crystal & symmetry & case & method & remark & result \\
\hline
hydroxylated m-HfO$_{2}$($\bar{1}$11) with 2.3 terminal and 2.3 bridging OH groups per nm² & - & band of the symmetric Si-Cl stretch of Cl bonded to Si (mixed with the Hf-O stretch of O bonded to Hf and Si; Si-Si stretch of Si bonded to three Cl and Si; the higher in wavenumber of 2 such; one mode per cell) at the reacting site after the step O-H* + Si2Cl6 → O-Si(SiCl3)Cl2* + HCl (SiCl3 = trichlorosilyl), cell area 1.3 nm² & rev-vdW-DF2 & the product may have lower forms & mean length of the stretching bonds 2.070 Å \\
gas-phase ligand exchange CoCp2 + Al(CH3)3 → Co(CH3)Cp + Al(CH3)2Cp & - & - & PBE0-D3(BJ)//ωB97X-D3(BJ) & not checked against measurements; spin-contaminated & transition-state enthalpy at 298 K (relative to the separated reactants, doublet path, step 1 of 2) 59.6 kJ/mol \\
surface reaction Cu(CH$_{3}$CH(CH$_{2}$)CH$_{3}$)(ad) → Cu(ad) + CH$_{3}$CH(CH$_{2}$)CH$_{3}$(ad) on Al/Cu-terminated η2-CuAl (001) in the b < c < a axis convention & - & - & rev-vdW-DF2 & - & Cu-C distance in the transition state (breaking bond) 3.30 Å; magnitude of the transition state's imaginary frequency (rigid slab) 51 cm-1; net Bader charge on the adsorbate in the transition state -1.29 e; zero-point correction to the forward barrier 0.01 eV \\
complexation of aqueous [CrO$_{2}$(OH)$_{2}$] by H$_{3}$PO$_{4}$ to form [CrO$_{3}$(H$_{3}$PO$_{4}$)] with loss of H$_{2}$O & - & ligand, in any protonation state: phosphate & PBE0-D3(BJ)/SMD//B3LYP-D4 with no outer waters & not checked against measurements, and ωB97M-V/SMD's mean absolute error on binding constants is 9.3 log units & log10 of the equilibrium constant at 25 °C -1.4 \\
amorphous oxide with a metal composition of In:Ga:Zn = 1:2:1 & - & In atom (with a share of the trapped electrons; neighbours O at 2.10, 2.10, 2.44 and 2.47 Å; nearest metal Ga at 2.66 Å; 1.86 Å from the defect) at an O vacancy (charge 0; the missing O was bonded to 1 In and 2 Ga; nearest metals Ga at 1.6 Å, In at 1.9 Å, Ga at 2.4 Å, Zn at 2.8 Å and In at 3.6 Å) & HSE06 on r²SCAN geometries & such values missed their lab check, which had only other elements; a learned potential made the glass & quadrupole coupling C_Q of ¹¹⁵In 361 MHz; field-gradient asymmetry η 0.82 \\
diffusion of Te through the fcc Rh lattice & - & - & r2SCAN meta-GGA & this method missed its lab check & migration barrier of the pair of substitutional Te and a vacancy on Rh sites 1.90 eV \\
gaseous Rh(acac)Cl2 & - & acac: acetylacetonate & PW6B95-D3(BJ)//ωB97X-D3(BJ) & - & energy of the singlet relative to the triplet 7.9 kJ/mol \\
α-Al$_{2}$O$_{3}$ & R$\bar{3}$c, no. 167 & (Y$_{Al}$–Y$_{Al}$) defect complex, charge +2, spin 1, about C1 symmetry, nucleus: Y with 8 O at 2.07 to 2.99 Å, part of the defect, 4.27 Å from the atom with the most spin & PBEsol on HSE06 geometries & the isotropic part lacks core polarization & isotropic ⁸⁹Y hyperfine coupling a -6.67 MHz; axial ⁸⁹Y hyperfine coupling b (A∥ = a + 2b) -2.30 MHz \\
bixbyite In$_{2}$O$_{3}$ & - & Ag$_{In}$, In site surrounded by 6 O atoms averaging 2.19 Å away, m$_{tot}$(q = 0) = 0 μB, m$_{tot}$(q = -1) = 1 μB & HISS & such values missed their lab check & relaxation energy (charge 0, from the geometry of charge -1) 1.11 eV; Huang Rhys factor (charge 0, from the geometry of charge -1) 23; effective phonon energy (charge 0, along the 0/-1 configuration coordinate) 45 meV; relaxation energy (charge -1, from the geometry of charge 0) 1.26 eV; Huang Rhys factor (charge -1, from the geometry of charge 0) 29; effective phonon energy (charge -1, along the 0/-1 configuration coordinate) 41 meV \\
amorphous InGaZnO$_{4}$ quenched at 3 K/ps & - & Ga atom (bonded to 5 O at 1.86 to 2.00 Å), pristine structure from quench run 6 & r²SCAN with semicore states & such values missed their lab check; a learned potential made the glass & quadrupole coupling C_Q of ⁷¹Ga -7.5 MHz \\
am-SiO$_{2}$ with a surface OH concentration of 4.1 per nm² & - & Cl atom (in ClSb; bonded to Sb) of the adsorbed product of the step O-H* + O-SbCl2* → (O)2SbCl* + HCl (earlier: SbCl3 binds at O-H and loses Cl as HCl), adsorbed at an areal density of 0.69/nm² & r²SCAN+rVV10 & one small patch, and a learned potential made the glass; the surface is metastable, as it has a lower form; the product may have lower forms & bond length Cl-Sb 2.35 Å; height above the adsorbate-free surface's top heavy atom 2.2 Å \\
a-In-Zn-O (cation ratio In:Zn = 2:1) & - & O atom (neighbours Zn at 1.94 Å (which has 4 O), Zn at 1.98 Å (4 O), In at 2.04 Å (5 O); 3.44 Å from the defect) at interstitial H (charge -1; as H on metal; nearest metals Zn at 1.7 Å, In at 1.9 Å, Zn at 2.8 Å, Zn at 3.0 Å and Zn at 3.4 Å) & r²SCAN ΔSCF & not checked against measurements; a learned potential made the glass; usually not the lowest form at this charge; includes a lasting rearrangement of the glass; without the cell's charged background, about 0.2 eV higher per unit of positive charge & core-level O 1s binding-energy shift (relative to its element's mean in the defect-free film) -0.10 eV \\
O$_{2}$ on Ru(10$\bar{1}$5) precovered with C7H11 (2,4-dimethylpentadienyl) at 1.2 per nm² & - & 1.69 nm² cell, dmpd: 2,4-dimethylpentadienyl & rev-vdW-DF2 & an adsorbed state may be short-lived; it may split as it lands & shortest bond from adsorbate O to surface Ru 1.93 Å; O-O bond length within the adsorbate 1.45 Å \\
GaAs & - & (Sn$_{Ga}$–V$_{As}$) defect complex, charge-state-specific ground-state geometry & DD-r²SCAN & - & relaxation volume (charge +2, Fermi level at the valence band top) 10.2 Å³; relaxation volume (charge +2, Fermi level at the conduction band bottom) 46.7 Å³; slope of the formation energy with tensile biaxial strain in the (001) plane (charge +2, Fermi level at the valence band top) -55 meV/%; slope of the formation energy with tensile strain under uniaxial stress along [110] (charge +2, Fermi level at the valence band top, minimum over orientations) -39 meV/%; slope of the formation energy with tensile strain under uniaxial stress along [110] (charge +2, Fermi level at the valence band top, maximum over orientations) -15 meV/% \\
gaseous SnCl2(NH2)2 & - & name: diamidodichlorotin & binary-encounter-Bethe (BEB) theory on G0W0 levels//ωB97X-D3(BJ) & not checked against measurements & total electron-impact ionization cross section at 100 eV 15.2 Å²; total electron-impact ionization cross section at 200 eV 11.8 Å²; total electron-impact ionization cross section at 500 eV 6.78 Å²; total electron-impact ionization cross section at 1000 eV 4.07 Å² \\
O(2×1)/W(110) (θ = 0.50 ML, threefold hollow) & - & reaction AlMe3 → AlMe2* + Me* (dissociative adsorption), 1.13 nm² surface cell & r²SCAN+rVV10 & not checked against measurements; a more strongly bound state lies off this path & adsorption energy before reaction (negative if bound) -1.14 eV \\
wurtzite-phase Zn$_{0.67}$Mg$_{0.33}$O with an uncompensated oxygen vacancy concentration of 4.17% of O sites & - & zero stress, single Zn$_{32}$Mg$_{16}$O$_{46}$ SQS, lowest-energy unconstrained switching path found, 48 f.u. reversed & r²SCAN+rVV10 & not checked against measurements; the saddle is unconfirmed & switching barrier 55.2 meV per formula unit \\
reaction Cu(P(CH3)3)(acac)* → Cu(CH3C(O)CHC(CH2)O)(P(CH3)3)* + H* on Al/Cu-terminated θ-CuAl2(101) & - & acac: acetylacetonate & optB88-vdW//rev-vdW-DF2 & this method puts whole depositions too far uphill & reaction energy (each species adsorbed separately) -0.14 eV \\
O interstitial near the m-HfO$_{2}$(001)/a-SiO$_{2}$ interface & - & 2.1 Å into the monoclinic HfO2 from interface 1, bonded to 1 O at charge +2, bonded to 1 Hf + 2 Si at charge -2 & HSE06 hybrid DFT & one site in one model; includes a wider rearrangement of the stack; the defect moves or rebonds away from this site; not converged with the cell's size; this method missed its lab check & effective correlation energy U (charge -1) -0.78 eV \\
γ-InSe (R3m) with Cd on 2% of the In sites (3.4×10²⁰ cm⁻³) & - & bulk layered crystal, periodic array of neutral dopants, site beside 3 Se and 1 In (in its layer's upper half, along z), at the undoped r2SCAN+rVV10 lattice, site symmetry 3m, no spin-orbit coupling & LAK on r²SCAN+rVV10 geometries & not checked against measurements; another form is close in energy, and other methods may prefer it & Fermi level below the valence band edge 0.222 eV; Fermi level below the conduction band edge 1.360 eV \\
aqueous HF + Si(OH)$_{3}$(Ge(SiH$_{3}$)$_{3}$) reaction that gives SiF(OH)$_{3}$ + GeH(SiH$_{3}$)$_{3}$ & - & in pure water, 1 M undissociated molecules, continuum solvation only & LC-ωPBE-D3(BJ)/SMD//B3LYP-D4 & checked against only a few measurements; the continuum hydrates HF too weakly & Gibbs energy of reaction at 25 °C -120.8 kJ/mol \\
WZ Al$_{0.67}$Sc$_{0.33}$N(0001) between (0001)-oriented ruthenium plates with no voltage across them & - & 8 cation planes thick, ordered alloy with zigzag chains of the rarer cation, hcp Ru strained to fit the film, abrupt single-domain model, with 1/3 N removed for each outermost cation at its top interface, polarized away from the top interface & PBEsol with a finer k-mesh on r²SCAN+rVV10 geometries & the same calculation in HSE06 missed its lab check & electron barrier (interface that the polarization points away from) 1.05 eV; electron barrier (interface that the polarization points toward) 1.45 eV; hole barrier (interface that the polarization points away from) 1.79 eV; hole barrier (interface that the polarization points toward) 1.39 eV \\
gaseous CoCp(C2Me2) & - & name: (2-butyne)(cyclopentadienyl)cobalt & binary-encounter-Bethe (BEB) theory on G0W0 levels//ωB97X-D3(BJ) & not checked against measurements; a ground state's spin is unsure & electron-impact ionization rate coefficient (Maxwellian electrons, kT = 2 eV) 1.2e-15 m³/s; electron-impact ionization rate coefficient (Maxwellian electrons, kT = 3 eV) 7.6e-15 m³/s; electron-impact ionization rate coefficient (Maxwellian electrons, kT = 5 eV) 4.1e-14 m³/s; electron-impact ionization rate coefficient (Maxwellian electrons, kT = 10 eV) 1.9e-13 m³/s \\
polar orthorhombic HfO$_{2}$ (space group 29) with a cation-site Ti fraction of 6.25% & - & (111) film with ε$_{xx}$ = ε$_{yy}$ = -2% in the film plane, one Hf$_{30}$Ti$_{2}$O$_{64}$ SQS supercell, all polar units switched together via the tetragonal phase & r²SCAN+rVV10 & - & volume per cation site (at the transition state) 32.92 Å³; theoretical band gap (at the transition state) 3.5 eV \\
atomic N adlayer on the Sc-terminated ScSi(010) surface & - & axes c < a < b, 10.3 N atoms/nm² & r²SCAN+rVV10 on rescaled rev-vdW-DF2 geometries & the same calculation in rev-vdW-DF2 missed its lab check on pure metals & mean adsorption energy per N atom (N taken from gaseous NH3 minus 3/2 H2, negative if exothermic) -0.43 eV \\
tetragonal GeO$_{2}$ & - & Ni$_{Ge}$, total magnetic moment 0 μB for q = 0 and 1 μB for q = -1 & r2SCAN meta-GGA & this method missed its lab check & transition level above valence band (0/-1) 0.88 eV; transition level below conduction band (0/-1) 1.62 eV \\
the reaction Ir(EtCp)(cod)* → Ir(cyclo[CH2CH2CHCHCH2CHCHCH])(EtCp)* + H* on Ir(100) & - & cod: 1,5-cyclooctadiene & RPBE//rev-vdW-DF2 & the reactant is unbound in this method, so this means little & activation barrier from the adsorbed reactant 0.75 eV \\
BN & F-43m & interstitial Zn, neutral & r²SCAN + T-matrix and Boltzmann transport & this method missed its lab check; rough, as it's largely extrapolated to long waves & lattice thermal conductivity at 300 K (1e21 defects/cm³) 60.4 W/(m K) \\
(0001)-oriented beta-Si$_{3}$N$_{4}$ with surface concentrations of 6.0 NH$_{2}$/nm2 and 6.0 NH/nm2 & - & reaction N-H* + Si(OMe)4 → N-Si(OMe)3* + MeOH (first ligand exchange), 1.50 nm² supercell & transition-state theory on HSE06-D3(BJ)//r²SCAN+rVV10 with a CCSD(T) cluster correction & r2SCAN+rVV10 missed its lab check on barriers; a higher saddle may lie on the way & log10 of the rate constant of crossing the barrier in s⁻¹ (from the adsorbed state, 100 °C) -3.1; log10 of the rate constant of crossing the barrier in s⁻¹ (from the adsorbed state, 200 °C) 0.1; log10 of the rate constant of crossing the barrier in s⁻¹ (from the adsorbed state, 300 °C) 2.3; log10 of the rate constant of crossing the barrier in s⁻¹ (from the adsorbed state, 400 °C) 3.8 \\
gas-phase dissociative ionization e⁻ + Hf(NMe2)3(NSi2H6) → Hf(NMe2)2(NSi2H6)⁺ (rearranged) + NMe2 + 2 e⁻ & - & - & B2GP-PLYP-D3(BJ)//ωB97X-D3(BJ) & not checked against measurements & thermochemical threshold energy at 0 K 9.14 eV \\
B absorbed interstitially just beneath the CoAl(110) surface with Al/Co termination & - & B in its lowest-energy position at depths up to 2.15 Å, 1.5 atoms nm⁻² & rev-vdW-DF2 & this method missed its lab check on pure metals; run without spin, though it may be magnetic; a host atom moved far off its site & absorption energy (B taken from gaseous BH3 minus 3/2 H2, negative if exothermic) -0.51 eV; energy relative to B on the surface 0.46 eV \\
pristine InP (110) facet & - & Ti atom (in C6H18N3Ti; bonded to 3 N, and to P of the surface) of the adsorbed product of the step Ti(NMe2)4 → Ti(NMe2)3* + NMe2*, adsorbed at an areal density of 0.68/nm² & r²SCAN on r²SCAN+rVV10 geometries & the product may have lower forms; less sure, as electrons probably drifted into a level that the hole pulls down & Bader charge of Ti (with the core hole, counting its charge) 1.57 e; adsorbate's gain of Bader electrons with the core hole (which overstates the charge transfer) 0.63 \\